DFT results

According to GGA-PBEsol, SnPdNi2 (P4/mmm) (remark: doubtful: the cell and its end members may not have kept one structure) has an energy of mixing from Pd3Sn and Ni3Sn in the Pm-3m structure of 33.20 meV/atom.